When 2H-vanadium ditelluride (P6₃/mmc) is calculated with r2SCAN+rVV10, the shear modulus G is 20 GPa and the tensile modulus is 50 GPa.